First-principles data

PBEsol predicts that the Σ21 (111) twist grain boundary in fluorite CoSi2 (remark: not checked against measurements; may include another fault beside the boundary; a lower structure may exist) has a grain boundary energy of 1.012 J/m². PBEsol gives the (32-53)-twin boundary in WC-prototype TaN (remark: not checked against measurements; a lower structure may exist) a grain boundary energy of 3.393 J/m². r²SCAN predicts that the asymmetric 22.6° grain boundary (13 -11 3)/(7 13 -9) (Σ13) in fcc Cu (remark: not checked against measurements) has a grain boundary energy of 0.79 J/m². HSE06 gives the Σ13 (320)[001] symmetric tilt grain boundary in diamond-cubic Si (remark: not checked against measurements) a grain boundary energy of 0.641 J/m².